According to rVV10, chlorine on the selenium site (Cl_Se) (site 2 of 2) in Mo2SeTe3 [P3m1] (x_Cl = 25%) has a calculated energy separation between the highest filled and lowest empty states of 0.000 eV.

According to DFT (PBE), the (001) surface of B20 NiSi [P213] (6.8 Å film) has a surface energy of 0.9 J m⁻².

According to DFT (PBE), a (11-20)-oriented surface of Na2HCl [R-3m] (t_film = 5.6 Å) has an electron affinity (EA) of 1.6 eV.

According to DFT (PBEsol), zirconium on the niobium site (Zr_Nb) in TiNbCo4 [F-43m] (site fraction 1/4) has a density of electronic states g(E) within roughly 0.4 eV on either side of the Fermi level of 1.425 states/eV per atom and a near-EF spin polarization of -7.33 %.

At the hybrid DFT (HSE06) level, the (110) surface of chalcopyrite AgInSe2 [I-42d] (8.8 Å film) shows an IP of 6.2 eV.

At the DFT (PBEsol) level, a neutral vacant magnesium site (Va_Mg) (next to 10 Mg and 2 Sb) in Mg14AgSb [P-6m2] (32-atom supercell) shows a density of electronic states g(E) within roughly 0.4 eV on either side of the Fermi level of 0.422 states/eV per atom.

According to optB86b-vdW, a (001)-oriented surface of orthorhombic SrCuO2 (t_film = 4.0 Å) (remark: doubtful: it includes the strain energy of another functional's geometry) has a surface energy of 1.0 J m⁻².

According to PBE+D3(BJ), a neutral vacant selenium site (Va_Se) in InGaSSe [P-6m2] (32-atom supercell) has an average nearest-neighbor outward relaxation at the defect site of -0.269 Å and a largest atomic shift in the host crystal of 0.277 Å.

According to DFT (r2SCAN), phosphorus on the selenium site (P_Se) in Mg2Zn2S3Se [P3m1] (site fraction 1/4) (remark: doubtful: the moment doesn't fit the electron count, so bands are partly filled on this k-mesh) has a net spin magnetization integrated over the cell of 0.556 Bohr magnetons and a largest single-site spin moment (m_max) of 0.134 Bohr magnetons.

According to PBE+D4, LiGaS2 [R3m] has a formation enthalpy of -1.0 eV per atom.

According to DFT (PBEsol), magnesium on the arsenic site (Mg_As) in K2As2SnS6 [P-3] (site fraction 1/6) has a cell length a of 6.494 Å, a unit-cell parameter c of 7.440 Å, an average distance from the dopant site to its 3 nearest neighbors of 2.517 Å and a relative variation of the volume per atom of -2.334 %.

According to DFT (PBEsol), a (11-20)-oriented surface of LaCu2 [P6/mmm] (t_film = 6.4 Å) has a mean distance to the closest neighbouring atom of 2.611 Å, a slab thickness between the outermost nuclei of 4.130 Å and a minimum nearest-neighbour distance of 2.407 Å.